Simulation summary

HSE06 run on Mg2CrTaN4 [P2/m] finished: largest spin moment on one atom = 2.763 μB
rVV10 run on CAsF5N2OSe2 [P21/c] finished: mean electron mass = 3.45 m_e